We ran PBEsol on BiSbSe4Sn (R3m, No. 160) (+2% uniaxial strain along [0001]) and found that its volume is 25.9 Å³/atom.
When GePdPtSi (Pm, No. 6) (+0.5% biaxial strain in the (001) plane) is calculated with PBEsol, the volume is 15.5 Å³/atom.